Calculated properties

CsYFe4As4 (space group P4/mmm) by DFT-r2SCAN -> formation energy -0.50 eV/atom
Sr5CaPb2O8 (space group I-42m) by DFT-r2SCAN -> formation energy -2.54 eV/atom
Li$_{5}$O$_{16}$Ti$_{8}$ (space group No. 1) by DFT-r2SCAN -> formation energy -3.03 eV/atom
β1-AlCu$_{3}$ (space group No. 225) by DFT-r2SCAN -> formation energy -0.18 eV/atom; vs experimental value: AlCu3 (phase not stated): formation enthalpy = -0.182 eV/atom (298 K)
ThVO4Br (space group Cmcm) by r2SCAN+rVV10 -> formation energy -3.04 eV/atom
Cl$_{5}$CsI$_{2}$ (space group No. 2) by r2SCAN+rVV10 -> formation energy -0.86 eV/atom
Mg3GeTe (space group P3m1) by r2SCAN+rVV10 -> formation energy -0.51 eV/atom
sodium hexafluorochromate(III) (space group No. 206) by DFT-HSE06 -> formation energy -2.98 eV/atom
Al$_{3}$NiSr (space group No. 107) by DFT-r2SCAN -> formation energy -0.34 eV/atom
HfSbZr (space group No. 62) by DFT-r2SCAN -> formation energy -0.65 eV/atom
NaSbSe$_{2}$ (space group No. 166) by DFT-r2SCAN -> formation energy -0.72 eV/atom
Co$_{7}$RhSc$_{8}$ (space group No. 221) by DFT (LDA) -> formation energy -0.49 eV/atom
Ag2HgSnTe4 (space group I-4, #82) by r2SCAN+rVV10 -> formation energy -0.14 eV/atom
Ca$_{12}$N (space group No. 164) by DFT-PBEsol -> formation energy -0.17 eV/atom
Ru$_{4}$Sc$_{3}$Sn (space group No. 146) by DFT-r2SCAN -> formation energy -0.30 eV/atom
BNV$_{2}$ (space group No. 63) by DFT-r2SCAN -> formation energy -1.09 eV/atom
N$_{4}$ScZr$_{4}$ (space group No. 87) by DFT-r2SCAN -> formation energy -1.79 eV/atom
NaAg2 (space group Fd-3m) by DFT-r2SCAN -> formation energy -0.07 eV/atom
O$_{31}$Sn$_{16}$ (space group No. 42) by DFT-r2SCAN -> formation energy -1.81 eV/atom
GeMnO$_{4}$ (space group No. 26) by r2SCAN+U -> formation energy -1.84 eV/atom
AsIrO$_{3}$ScSr$_{2}$ (space group No. 129) by DFT-r2SCAN -> formation energy -2.60 eV/atom
GaO$_{5}$PZn (space group No. 14) by DFT-r2SCAN -> formation energy -2.10 eV/atom
Ge$_{2}$Si$_{8}$Ta$_{2}$W$_{3}$ (space group No. 129) by r2SCAN+rVV10 -> formation energy -0.31 eV/atom
ScZr2N2S2 (space group R-3m) by rev-vdW-DF2 -> formation energy -1.89 eV/atom
MnNiSn (space group No. 63) by DFT-r2SCAN -> formation energy -0.18 eV/atom
SrMg3SiN4 (space group P42/m) by r2SCANh -> formation energy -1.17 eV/atom
C2Mo2N2NbTa (space group Pmm2, #25) by DFT-r2SCAN -> formation energy -0.73 eV/atom
AlOs$_{4}$Si$_{3}$ (space group No. 229) by DFT-PBEsol -> formation energy -0.42 eV/atom
Hg$_{6}$O$_{24}$PbSrTi$_{8}$ (space group No. 146) by DFT-r2SCAN -> formation energy -2.32 eV/atom
Ag2PtO3 (space group Cm) by r2SCANh -> formation energy -0.35 eV/atom
BaB2O4 (space group R3c) by DFT-HSE06 -> formation energy -2.80 eV/atom
HfMo$_{6}$Nb$_{5}$ (space group No. 164) by DFT-r2SCAN -> formation energy -0.10 eV/atom